Relaxed structures from a DFT study of the reaction C4H10N* + H2 → BuNH2 + H* at a full inhibitor layer of butylamine (bound by BuNH2 → C4H10N* + ½ H2; 5.9 per nm²) on bare Mo(110)

They can include metastable forms and reference structures, such as a clean host or a free molecule. Learned potentials proposed many of the starting structures, and made any amorphous part.

A slab (C36H92Mo88N9), relaxed in r2SCAN+rVV10 with the first 44 atoms held:
225
Lattice="12.9631 0 0 -6.1003 11.8623 0 0 0 30" pbc="T T F"
Mo 6.482 0 6
Mo 9.15 0.539 6
Mo 11.819 1.078 6
Mo 1.525 1.618 6
Mo 4.194 2.157 6
Mo 6.863 2.696 6
Mo 9.532 3.235 6
Mo -0.762 3.774 6
Mo 1.906 4.314 6
Mo 4.575 4.853 6
Mo 7.244 5.392 6
Mo -3.05 5.931 6
Mo -0.381 6.47 6
Mo 2.288 7.01 6
Mo 4.957 7.549 6
Mo 7.625 8.088 6
Mo -2.669 8.627 6
Mo 0 9.166 6
Mo 2.669 9.706 6
Mo 5.338 10.245 6
Mo -4.957 10.784 6
Mo -2.288 11.323 6
Mo 0 0 8.223
Mo 2.669 0.539 8.223
Mo 5.338 1.078 8.223
Mo 8.007 1.618 8.223
Mo 10.676 2.157 8.223
Mo 0.381 2.696 8.223
Mo 3.05 3.235 8.223
Mo 5.719 3.774 8.223
Mo 8.388 4.314 8.223
Mo -1.906 4.853 8.223
Mo 0.763 5.392 8.223
Mo 3.431 5.931 8.223
Mo 6.1 6.47 8.223
Mo 8.769 7.01 8.223
Mo -1.525 7.549 8.223
Mo 1.144 8.088 8.223
Mo 3.813 8.627 8.223
Mo 6.482 9.166 8.223
Mo -3.813 9.706 8.223
Mo -1.144 10.245 8.223
Mo 1.525 10.784 8.223
Mo 4.194 11.323 8.223
Mo 9.145 0.547 10.419
Mo 4.186 2.158 10.421
Mo 7.252 5.412 10.439
Mo 0.003 9.169 10.419
Mo -4.953 10.782 10.419
Mo 6.485 0.012 10.464
Mo 11.812 1.076 10.458
Mo 1.526 1.61 10.458
Mo 6.852 2.705 10.466
Mo 9.536 3.246 10.471
Mo -0.76 3.791 10.456
Mo 1.906 4.302 10.463
Mo 4.586 4.864 10.489
Mo 9.903 5.908 10.452
Mo -0.388 6.453 10.485
Mo 2.29 7.008 10.474
Mo 4.945 7.534 10.462
Mo 7.617 8.073 10.473
Mo -2.659 8.619 10.465
Mo 2.666 9.716 10.455
Mo 5.351 10.249 10.451
Mo -2.289 11.315 10.468
Mo 2.68 0.521 12.509
Mo 10.687 2.149 12.512
Mo 5.741 3.784 12.537
Mo -1.532 7.523 12.51
Mo 6.488 9.164 12.512
Mo 1.524 10.797 12.505
Mo 5.365 1.065 12.639
Mo 0.412 2.59 12.605
Mo 8.408 4.253 12.62
Mo 8.767 7.055 12.63
Mo 3.793 8.742 12.594
Mo -1.152 10.253 12.643
Mo 4.23 11.328 12.648
Mo 7.978 1.61 12.678
Mo 3.037 3.186 12.702
Mo 0.711 5.422 12.676
Mo 3.468 5.867 12.683
Mo 1.175 8.155 12.666
Mo -3.768 9.698 12.666
Mo 6.834 11.846 12.666
Mo -1.905 4.83 12.824
Mo 6.097 6.479 12.823
H 1.819 6.58 13.597
H 2.391 4.697 13.681
N 6.66 1.174 14.388
N 1.754 2.441 14.368
N 9.652 4.04 14.398
N 7.544 7.027 14.409
N 2.495 8.638 14.376
N -2.455 9.948 14.389
N 5.508 11.512 14.391
N -0.544 5.348 14.452
N 4.628 6.315 14.451
H 1.786 1.437 14.585
H 9.695 3.032 14.593
H 6.702 0.215 14.736
H 4.543 7.278 14.778
H -2.373 9.023 14.809
H 7.682 9.082 14.849
H 5.558 10.565 14.767
H 7.585 6.167 14.948
H -0.481 7.405 14.87
H 2.562 7.747 14.866
H -0.45 4.486 14.982
H 2.575 10.65 14.997
H 3.725 0.056 15.096
H 11.639 1.58 15.201
H 6.727 3.07 15.273
H 4.756 4.428 15.344
C -0.638 6.451 15.415
C 7.418 8.134 15.364
C 2.358 9.655 15.424
C 11.429 0.551 15.532
H 1.689 4.168 15.542
C -2.581 10.91 15.49
C 6.505 2.034 15.566
C 4.528 5.46 15.639
H 9.601 5.752 15.57
C 1.544 3.095 15.668
C 9.437 4.68 15.698
H 6.373 8.247 15.695
H 1.323 9.683 15.797
H 10.38 0.532 15.869
H 5.458 2.019 15.909
H -1.643 6.505 15.856
H -3.615 10.921 15.871
H 0.498 2.944 15.989
H 8.383 4.559 16.006
H 3.483 5.448 15.993
H 1.391 6.405 16.141
H 4.339 9.481 16.245
H -3.605 8.019 16.295
H -0.594 10.671 16.26
H 0.418 0.282 16.379
H 8.456 1.673 16.382
H 3.491 2.753 16.515
H -1.602 4.175 16.525
H 6.459 5.659 16.58
C 0.373 6.355 16.55
C 8.303 7.962 16.593
C 3.301 9.371 16.587
C -1.625 10.595 16.631
C 12.335 0.168 16.69
C 7.411 1.593 16.706
C 2.443 2.578 16.784
C 10.308 4.136 16.822
C 5.414 5.908 16.796
H 7.235 0.525 16.898
H 2.322 1.491 16.87
H 5.365 6.999 16.886
H 3.186 8.313 16.865
H -1.765 9.544 16.92
H 6.098 10.961 16.895
H 10.081 3.074 16.979
H 0.282 5.365 17.015
H 8.156 6.95 16.988
H 0.357 8.411 17.192
H -4.766 9.974 17.363
H 4.458 0.662 17.574
C 0.187 7.42 17.624
H 3.194 11.286 17.558
C 8.02 8.953 17.713
H -0.741 2.022 17.768
H 7.326 3.444 17.788
C 3.056 10.231 17.816
H -2.691 5.972 17.933
C -1.813 11.48 17.853
C 12.076 0.955 17.965
C 7.189 2.375 17.991
H 5.011 4.21 18.035
H 2.272 4.317 18.03
H -0.857 7.412 17.961
H 6.955 8.9 17.971
C 2.12 3.237 18.122
C 10.124 4.903 18.127
C 5.02 5.298 18.129
H 2.007 10.125 18.118
H -2.858 11.419 18.181
H 11.024 0.842 18.252
H 6.145 2.257 18.303
H 1.054 3.103 18.338
H 3.992 5.592 18.368
H 9.087 4.801 18.466
H 2.153 7.193 18.511
H -3.038 8.711 18.72
H 5.013 9.945 18.697
H 0.153 11.179 18.71
H 1.057 0.54 18.813
H 9.156 2.052 18.84
C 1.105 7.211 18.821
H -0.85 4.568 18.918
C -4.106 8.68 18.955
C 3.961 9.86 18.981
C -0.896 11.102 19.007
C 0.008 0.509 19.113
C 8.107 1.944 19.125
H 4.005 2.817 19.127
H 6.975 5.417 19.062
C -1.891 4.454 19.23
C 2.933 2.705 19.297
C 5.943 5.717 19.263
H 0.894 6.26 19.317
H 3.789 8.827 19.298
H -1.071 10.072 19.329
H 7.944 0.895 19.385
H 5.939 6.804 19.387
H 8.639 7.689 19.362
H 6.647 11.344 19.41
H 2.742 1.644 19.466
H 10.92 3.402 19.483
H 0.992 8.007 19.561
H -4.295 9.416 19.74
H 3.798 10.507 19.846
H -1.044 11.754 19.87
H -0.107 1.146 19.993
H 7.943 2.541 20.025
H -2.031 5.04 20.141
H 2.688 3.237 20.219
H 5.646 5.271 20.214

A slab (C36H92Mo88N9), relaxed in r2SCAN+rVV10 with the first 44 atoms held:
225
Lattice="12.9631 0 0 -6.1003 11.8623 0 0 0 30" pbc="T T F"
Mo 6.482 0 6
Mo 9.15 0.539 6
Mo 11.819 1.078 6
Mo 1.525 1.618 6
Mo 4.194 2.157 6
Mo 6.863 2.696 6
Mo 9.532 3.235 6
Mo -0.762 3.774 6
Mo 1.906 4.314 6
Mo 4.575 4.853 6
Mo 7.244 5.392 6
Mo -3.05 5.931 6
Mo -0.381 6.47 6
Mo 2.288 7.01 6
Mo 4.957 7.549 6
Mo 7.625 8.088 6
Mo -2.669 8.627 6
Mo 0 9.166 6
Mo 2.669 9.706 6
Mo 5.338 10.245 6
Mo -4.957 10.784 6
Mo -2.288 11.323 6
Mo 0 0 8.223
Mo 2.669 0.539 8.223
Mo 5.338 1.078 8.223
Mo 8.007 1.618 8.223
Mo 10.676 2.157 8.223
Mo 0.381 2.696 8.223
Mo 3.05 3.235 8.223
Mo 5.719 3.774 8.223
Mo 8.388 4.314 8.223
Mo -1.906 4.853 8.223
Mo 0.763 5.392 8.223
Mo 3.431 5.931 8.223
Mo 6.1 6.47 8.223
Mo 8.769 7.01 8.223
Mo -1.525 7.549 8.223
Mo 1.144 8.088 8.223
Mo 3.813 8.627 8.223
Mo 6.482 9.166 8.223
Mo -3.813 9.706 8.223
Mo -1.144 10.245 8.223
Mo 1.525 10.784 8.223
Mo 4.194 11.323 8.223
Mo 9.153 0.535 10.43
Mo 4.191 2.163 10.431
Mo 1.908 4.307 10.447
Mo 7.252 5.411 10.437
Mo 9.902 5.909 10.448
Mo -0.004 9.169 10.417
Mo -4.951 10.781 10.416
Mo 6.492 0.008 10.462
Mo 11.815 1.08 10.46
Mo 1.532 1.62 10.46
Mo 6.86 2.702 10.468
Mo 9.538 3.244 10.475
Mo -0.754 3.798 10.457
Mo 4.585 4.86 10.48
Mo -0.392 6.455 10.469
Mo 2.289 6.998 10.47
Mo 4.938 7.536 10.481
Mo 7.614 8.073 10.474
Mo -2.665 8.618 10.463
Mo 2.666 9.71 10.472
Mo 5.347 10.244 10.464
Mo -2.291 11.321 10.464
Mo 2.689 0.527 12.505
Mo 10.696 2.16 12.498
Mo 5.747 3.778 12.539
Mo -1.538 7.526 12.505
Mo 6.482 9.164 12.516
Mo 1.52 10.779 12.516
Mo 5.37 1.053 12.641
Mo 0.443 2.638 12.601
Mo 8.422 4.26 12.622
Mo 3.426 5.824 12.636
Mo 8.751 7.051 12.632
Mo 1.151 8.065 12.638
Mo 3.758 8.729 12.628
Mo -1.143 10.264 12.639
Mo 6.856 11.849 12.629
Mo 7.973 1.609 12.683
Mo 3.049 3.245 12.693
Mo 0.75 5.45 12.658
Mo -3.765 9.702 12.655
Mo 4.233 11.327 12.674
Mo -1.904 4.855 12.813
Mo 6.107 6.458 12.806
N 6.64 1.234 14.401
N 1.786 2.554 14.365
N 9.674 4.069 14.391
N -0.501 5.4 14.437
N 4.597 6.276 14.406
N 7.511 7.056 14.406
N 2.404 8.338 14.361
N -2.449 9.946 14.379
N 5.599 11.61 14.381
H 1.827 1.555 14.6
H 9.734 3.062 14.589
H 4.526 7.247 14.717
H 2.515 7.388 14.719
H 6.707 0.291 14.784
H -2.368 9.023 14.804
H 7.683 9.118 14.815
H 5.619 10.697 14.829
H -0.446 7.448 14.908
H -0.428 4.531 14.961
H 7.546 6.207 14.964
H 3.726 0.059 15.072
H -0.554 1.589 15.11
H 2.014 10.23 15.148
H 6.589 3.165 15.209
H 4.62 4.407 15.348
C 7.384 8.183 15.337
H 3.118 11.841 15.282
C 11.757 0.77 15.436
C -0.639 6.484 15.421
C 6.406 2.131 15.539
H 1.848 4.301 15.499
C 2.1 9.198 15.503
C -2.58 10.915 15.472
H 10.768 1.22 15.594
C 1.607 3.247 15.646
C 4.476 5.46 15.62
H 9.556 5.783 15.558
H 6.336 8.329 15.643
C 9.415 4.707 15.684
H 5.35 2.078 15.846
H -1.669 6.538 15.802
H -3.615 10.928 15.85
H 1.121 8.932 15.922
H 0.546 3.202 15.951
H 8.358 4.56 15.966
H 3.444 5.535 16
H 3.17 11.809 16.029
H 4.117 9.453 16.19
H 1.338 6.508 16.294
H -3.659 8.032 16.303
H -0.594 10.676 16.25
H 8.338 1.952 16.454
H 3.486 2.737 16.566
H -1.631 4.285 16.569
H 6.417 5.47 16.58
C 0.301 6.343 16.615
C 8.243 8.004 16.585
C 3.161 9.089 16.592
C -1.627 10.61 16.618
H -5.726 11.839 16.642
C 12.266 0.188 16.744
C 7.291 1.788 16.728
C 5.414 5.879 16.75
H 5.517 6.969 16.735
C 2.416 2.654 16.791
C 10.273 4.187 16.827
H 3.31 8.021 16.81
H 7.199 0.712 16.932
H 2.198 1.58 16.863
H -1.775 9.564 16.92
H 5.679 11.081 16.918
H 10.096 3.113 16.957
H 0.262 5.305 16.966
H 8.062 6.998 16.983
H -4.788 10.023 17.337
H 4.447 0.69 17.534
H 0.014 8.301 17.478
H -0.597 2.097 17.723
C 7.969 9.01 17.693
H 2.797 10.887 17.734
H 7.044 3.635 17.791
C -0.033 7.254 17.79
C -1.818 11.511 17.829
C 12.023 1.082 17.949
H 6.9 8.988 17.94
C 2.828 9.804 17.897
C 6.955 2.562 17.991
H -2.872 5.994 17.969
H 10.942 1.162 18.121
C 2.107 3.325 18.126
H 2.342 4.391 18.051
C 9.997 4.916 18.136
C 4.923 5.479 18.132
H -1.069 7.08 18.1
H 4.781 4.396 18.174
H 1.823 9.518 18.221
H -2.863 11.452 18.159
H 5.905 2.387 18.252
H 1.028 3.27 18.315
H 3.933 5.921 18.295
H 8.956 4.75 18.433
H 1.941 7.175 18.682
H -3.102 8.751 18.72
H 4.844 9.757 18.692
H 0.152 11.207 18.677
H 8.896 2.333 18.922
C -4.172 8.731 18.945
H 0.822 0.449 19.03
H -0.991 4.648 18.98
C 0.898 7.03 18.975
C 3.831 9.484 18.998
C -0.895 11.151 18.984
H 6.854 5.475 19.128
C -0.251 0.567 19.204
C 7.843 2.178 19.166
H 3.931 2.767 19.172
C 5.864 5.925 19.242
H 5.997 7.011 19.225
H 3.838 8.414 19.222
C 2.848 2.718 19.309
C -2.034 4.489 19.262
H -1.081 10.13 19.331
H 7.716 1.123 19.422
H 2.589 1.666 19.442
H 0.807 6.011 19.36
H 8.559 7.743 19.353
H 10.812 3.428 19.494
H 6.219 11.451 19.494
H -4.362 9.471 19.725
H 0.684 7.719 19.795
H -1.031 11.824 19.834
H 3.607 10.019 19.924
H -0.381 1.245 20.05
H 7.617 2.768 20.057
H 2.609 3.24 20.238
H -2.222 5.055 20.177
H 5.484 5.65 20.228

A slab (C36H90Mo88N9), relaxed in r2SCAN+rVV10 with the first 44 atoms held:
223
Lattice="12.9631 0 0 -6.1003 11.8623 0 0 0 30" pbc="T T F"
Mo 6.482 0 6
Mo 9.15 0.539 6
Mo 11.819 1.078 6
Mo 1.525 1.618 6
Mo 4.194 2.157 6
Mo 6.863 2.696 6
Mo 9.532 3.235 6
Mo -0.762 3.774 6
Mo 1.906 4.314 6
Mo 4.575 4.853 6
Mo 7.244 5.392 6
Mo -3.05 5.931 6
Mo -0.381 6.47 6
Mo 2.288 7.01 6
Mo 4.957 7.549 6
Mo 7.625 8.088 6
Mo -2.669 8.627 6
Mo 0 9.166 6
Mo 2.669 9.706 6
Mo 5.338 10.245 6
Mo -4.957 10.784 6
Mo -2.288 11.323 6
Mo 0 0 8.223
Mo 2.669 0.539 8.223
Mo 5.338 1.078 8.223
Mo 8.007 1.618 8.223
Mo 10.676 2.157 8.223
Mo 0.381 2.696 8.223
Mo 3.05 3.235 8.223
Mo 5.719 3.774 8.223
Mo 8.388 4.314 8.223
Mo -1.906 4.853 8.223
Mo 0.763 5.392 8.223
Mo 3.431 5.931 8.223
Mo 6.1 6.47 8.223
Mo 8.769 7.01 8.223
Mo -1.525 7.549 8.223
Mo 1.144 8.088 8.223
Mo 3.813 8.627 8.223
Mo 6.482 9.166 8.223
Mo -3.813 9.706 8.223
Mo -1.144 10.245 8.223
Mo 1.525 10.784 8.223
Mo 4.194 11.323 8.223
Mo 9.148 0.542 10.423
Mo 4.187 2.162 10.432
Mo 7.254 5.41 10.44
Mo 9.904 5.909 10.45
Mo 0 9.166 10.422
Mo -4.954 10.784 10.422
Mo 6.488 0.007 10.461
Mo 11.814 1.08 10.463
Mo 1.528 1.618 10.466
Mo 6.857 2.703 10.468
Mo 9.539 3.245 10.474
Mo -0.754 3.797 10.462
Mo 1.908 4.309 10.452
Mo 4.585 4.859 10.481
Mo -0.389 6.457 10.473
Mo 2.29 6.997 10.469
Mo 4.941 7.53 10.468
Mo 7.617 8.073 10.474
Mo -2.664 8.62 10.464
Mo 2.665 9.707 10.461
Mo 5.351 10.246 10.455
Mo -2.291 11.32 10.466
Mo 2.682 0.527 12.51
Mo 10.699 2.152 12.509
Mo 5.747 3.775 12.541
Mo -1.536 7.527 12.508
Mo 6.485 9.157 12.507
Mo 1.523 10.78 12.506
Mo 5.369 1.056 12.64
Mo 0.432 2.627 12.605
Mo 8.423 4.255 12.623
Mo 3.425 5.829 12.648
Mo 8.758 7.05 12.63
Mo 3.778 8.708 12.594
Mo -1.15 10.262 12.639
Mo 4.229 11.311 12.644
Mo 7.981 1.604 12.673
Mo 3.046 3.245 12.695
Mo 0.763 5.46 12.657
Mo 1.165 8.083 12.656
Mo -3.767 9.704 12.661
Mo 6.836 11.851 12.659
Mo -1.897 4.85 12.812
Mo 6.107 6.459 12.809
N 6.665 1.174 14.387
N 1.784 2.53 14.355
N 9.683 4.058 14.391
N -0.49 5.402 14.431
N 4.597 6.27 14.414
N 7.528 7.028 14.406
N 2.456 8.47 14.353
N -2.448 9.947 14.384
N 5.512 11.503 14.382
H 1.81 1.526 14.576
H 9.726 3.049 14.584
H 6.712 0.216 14.734
H 4.517 7.233 14.742
H 2.519 7.551 14.794
H -2.368 9.024 14.808
H 7.673 9.085 14.836
H 5.569 10.558 14.763
H 7.578 6.17 14.948
H -0.426 7.458 14.872
H -0.404 4.539 14.961
H 2.466 10.469 14.99
H 3.721 0.06 15.082
H 11.634 1.573 15.19
H 6.726 3.07 15.272
H 4.705 4.382 15.311
C -0.606 6.499 15.402
C 7.405 8.14 15.354
C 2.301 9.463 15.419
C 11.427 0.544 15.521
H 1.776 4.262 15.51
C -2.578 10.914 15.48
C 6.513 2.032 15.566
C 1.588 3.196 15.649
C 4.511 5.422 15.608
H 9.619 5.767 15.566
C 9.462 4.694 15.691
H 6.362 8.258 15.686
H -1.625 6.558 15.811
H 1.274 9.448 15.813
H 10.379 0.519 15.858
H 5.47 2.009 15.919
H -3.611 10.921 15.864
H 0.534 3.089 15.963
H 8.409 4.564 15.998
H 3.478 5.437 15.992
H 1.398 6.46 16.202
H 4.307 9.369 16.185
H -0.587 10.689 16.247
H -3.616 8.016 16.279
H 0.418 0.28 16.363
H 8.475 1.692 16.366
H 3.509 2.788 16.53
H -1.573 4.21 16.518
H 6.466 5.559 16.516
C 0.367 6.382 16.571
C 8.293 7.966 16.582
C 3.283 9.231 16.56
C -1.617 10.61 16.62
C 12.336 0.164 16.678
C 7.433 1.596 16.697
C 5.435 5.852 16.743
H 2.3 1.552 16.836
C 2.451 2.638 16.773
C 10.337 4.151 16.812
H 5.429 6.946 16.812
H 7.272 0.525 16.883
H 3.213 8.176 16.866
H -1.752 9.56 16.915
H 6.1 10.956 16.882
H 10.125 3.085 16.956
H 0.278 5.375 16.997
H 8.141 6.954 16.977
H 0.263 8.412 17.285
H -4.765 9.979 17.35
H 3.159 11.168 17.482
H 4.454 0.682 17.555
C 0.129 7.401 17.679
C 8.022 8.959 17.702
H -0.735 2.017 17.755
H 7.335 3.437 17.793
C 3.042 10.119 17.772
C -1.808 11.499 17.839
H -2.702 5.975 17.939
C 12.077 0.951 17.952
C 7.21 2.366 17.989
H 5.015 4.197 18.035
H 2.274 4.357 18.046
H -0.916 7.34 18.007
H 6.959 8.908 17.969
C 2.118 3.276 18.119
C 10.135 4.903 18.123
C 5.039 5.288 18.096
H 2 10.005 18.094
H 11.023 0.841 18.236
H -2.851 11.433 18.17
H 6.169 2.235 18.307
H 1.049 3.142 18.32
H 4.017 5.605 18.331
H 9.099 4.777 18.458
H 2.098 7.225 18.571
H 5.017 9.9 18.631
H -3.029 8.717 18.695
H 0.164 11.208 18.688
H 1.055 0.526 18.804
H 9.187 2.062 18.821
H -0.836 4.591 18.915
C 1.048 7.189 18.875
C -4.094 8.684 18.938
C 3.972 9.796 18.932
H 7.003 5.418 19.012
C -0.884 11.131 18.991
C 0.004 0.501 19.102
C 8.142 1.935 19.112
H 3.991 2.837 19.137
C -1.876 4.461 19.226
C 5.974 5.729 19.212
C 2.917 2.722 19.292
H 0.875 6.214 19.337
H 5.977 6.819 19.309
H 8.655 7.693 19.346
H 3.829 8.768 19.275
H -1.056 10.103 19.321
H 7.996 0.881 19.36
H 2.725 1.658 19.438
H 6.637 11.337 19.398
H 10.949 3.405 19.472
H 0.898 7.954 19.64
H -4.278 9.42 19.724
H 3.804 10.46 19.783
H -1.029 11.789 19.851
H -0.109 1.139 19.981
H 7.976 2.519 20.02
H -2.025 5.04 20.14
H 2.66 3.235 20.222
H 5.681 5.308 20.176

A slab (C32H81Mo88N8), relaxed in r2SCAN+rVV10 with the first 44 atoms held:
209
Lattice="12.9631 0 0 -6.1003 11.8623 0 0 0 30" pbc="T T F"
Mo 6.482 0 6
Mo 9.15 0.539 6
Mo 11.819 1.078 6
Mo 1.525 1.618 6
Mo 4.194 2.157 6
Mo 6.863 2.696 6
Mo 9.532 3.235 6
Mo -0.762 3.774 6
Mo 1.906 4.314 6
Mo 4.575 4.853 6
Mo 7.244 5.392 6
Mo -3.05 5.931 6
Mo -0.381 6.47 6
Mo 2.288 7.01 6
Mo 4.957 7.549 6
Mo 7.625 8.088 6
Mo -2.669 8.627 6
Mo 0 9.166 6
Mo 2.669 9.706 6
Mo 5.338 10.245 6
Mo -4.957 10.784 6
Mo -2.288 11.323 6
Mo 0 0 8.223
Mo 2.669 0.539 8.223
Mo 5.338 1.078 8.223
Mo 8.007 1.618 8.223
Mo 10.676 2.157 8.223
Mo 0.381 2.696 8.223
Mo 3.05 3.235 8.223
Mo 5.719 3.774 8.223
Mo 8.388 4.314 8.223
Mo -1.906 4.853 8.223
Mo 0.763 5.392 8.223
Mo 3.431 5.931 8.223
Mo 6.1 6.47 8.223
Mo 8.769 7.01 8.223
Mo -1.525 7.549 8.223
Mo 1.144 8.088 8.223
Mo 3.813 8.627 8.223
Mo 6.482 9.166 8.223
Mo -3.813 9.706 8.223
Mo -1.144 10.245 8.223
Mo 1.525 10.784 8.223
Mo 4.194 11.323 8.223
Mo 9.136 0.537 10.425
Mo 4.206 2.161 10.442
Mo 6.865 2.723 10.447
Mo 0.002 9.173 10.432
Mo -4.958 10.781 10.424
Mo 11.815 1.08 10.463
Mo 1.53 1.617 10.463
Mo 9.545 3.262 10.468
Mo -0.755 3.802 10.453
Mo 1.914 4.309 10.451
Mo 4.582 4.861 10.481
Mo 7.249 5.408 10.455
Mo 9.902 5.91 10.452
Mo -0.388 6.46 10.473
Mo 2.287 7.002 10.469
Mo 4.937 7.53 10.47
Mo 7.613 8.074 10.473
Mo -2.663 8.621 10.464
Mo 2.662 9.701 10.466
Mo 5.348 10.244 10.457
Mo -2.297 11.31 10.466
Mo 0.379 11.854 10.455
Mo 2.665 0.525 12.515
Mo 10.747 2.177 12.502
Mo -1.534 7.53 12.51
Mo 6.472 9.156 12.509
Mo 5.334 1.076 12.564
Mo 8.016 1.593 12.583
Mo 0.436 2.638 12.605
Mo 5.76 3.721 12.563
Mo 8.439 4.239 12.633
Mo 8.758 7.06 12.63
Mo 3.76 8.699 12.615
Mo 1.485 10.822 12.576
Mo 3.055 3.235 12.704
Mo 0.767 5.451 12.661
Mo 3.437 5.815 12.651
Mo 1.167 8.087 12.654
Mo -3.779 9.698 12.658
Mo -1.149 10.282 12.657
Mo 4.226 11.312 12.671
Mo 6.836 11.85 12.662
Mo -1.883 4.863 12.817
Mo 6.103 6.464 12.802
H 8.697 0.094 13.694
N 1.787 2.503 14.347
N 9.7 4.063 14.382
N -0.475 5.375 14.444
N 4.637 6.181 14.423
N 7.533 7.011 14.399
N 2.451 8.387 14.371
N -2.459 9.947 14.375
N 5.527 11.499 14.39
H 9.731 3.049 14.55
H 1.806 1.498 14.566
H 4.521 7.12 14.807
H 2.524 7.446 14.762
H -2.355 9.025 14.797
H 7.563 9.067 14.846
H 5.586 10.559 14.777
H 7.603 6.144 14.925
H -0.406 7.418 14.938
H 3.595 0.065 15.049
H -0.406 4.5 14.956
H 2.275 10.34 15.123
H 11.636 1.571 15.195
H 5.072 4.288 15.227
C -0.596 6.449 15.442
C 7.382 8.103 15.368
C 11.419 0.544 15.524
H 1.785 4.23 15.509
C 2.232 9.308 15.491
C -2.554 10.913 15.475
C 1.6 3.162 15.646
C 4.675 5.258 15.567
H 9.611 5.73 15.618
C 9.434 4.656 15.694
H 10.363 0.521 15.84
H -1.62 6.5 15.839
H 6.351 8.14 15.752
H 3.65 5.06 15.917
H 1.223 9.166 15.902
H 0.549 3.054 15.966
H 8.369 4.522 15.953
H -3.527 10.819 15.98
H -0.474 10.931 15.986
H -3.592 8.127 16.202
H 4.261 9.309 16.192
H 1.397 6.389 16.272
H 0.395 0.253 16.386
H 3.531 2.735 16.493
H 6.534 5.875 16.467
C -1.431 10.739 16.487
H -1.638 4.108 16.56
C 0.36 6.29 16.62
C 8.339 7.989 16.551
C 3.258 9.118 16.598
C 12.308 0.16 16.694
C 5.483 5.786 16.745
H 2.313 1.513 16.819
C 2.475 2.596 16.755
C 10.262 4.051 16.818
H -1.413 9.688 16.806
H 10.024 2.983 16.907
H 8.289 6.966 16.941
H 3.249 8.063 16.907
H 6.049 10.956 16.906
H 0.27 5.265 17.002
H 5.139 6.802 16.982
H -4.897 9.979 17.333
H 4.552 0.819 17.388
H 0.213 8.285 17.423
H 3.058 11.05 17.518
C 8.038 8.947 17.694
C -1.584 11.636 17.706
H -0.738 2.023 17.753
H 5.798 3.942 17.807
C 0.099 7.254 17.77
C 3.004 9.996 17.815
C 12.058 0.961 17.96
H 2.326 4.315 18.035
C 5.383 4.939 18.001
H -2.789 5.827 18.018
H 7.012 8.772 18.041
C 2.169 3.233 18.107
H -0.944 7.157 18.093
H -2.579 11.482 18.143
H 11.003 0.871 18.245
C 10.02 4.75 18.15
H 1.981 9.829 18.166
H 1.103 3.106 18.33
H 4.329 4.792 18.25
H 8.968 4.626 18.432
H 0.477 11.603 18.366
H -2.925 8.95 18.531
H 5.013 9.869 18.62
H 2.074 7.076 18.652
H 1.034 0.525 18.812
C -0.518 11.393 18.764
C -3.956 8.785 18.857
C 3.981 9.722 18.949
H -0.992 4.355 19.006
H 7.144 5.778 18.958
C 1.025 7.008 18.955
C -0.017 0.511 19.111
H 4.062 2.756 19.065
H -0.528 10.351 19.1
C 6.092 5.585 19.184
C 2.992 2.666 19.258
C -2.048 4.243 19.271
H 8.95 7.776 19.276
H 3.892 8.69 19.298
H 2.78 1.607 19.412
H 0.869 6.011 19.374
H 5.633 6.548 19.429
H 6.607 11.351 19.415
H 10.738 3.184 19.471
H 5.431 0.164 19.64
H -4.169 9.493 19.66
H 0.862 7.736 19.752
H 3.808 10.379 19.804
H -0.124 1.156 19.987
H 6.05 4.958 20.077
H 2.774 3.188 20.193
H -2.216 4.792 20.2
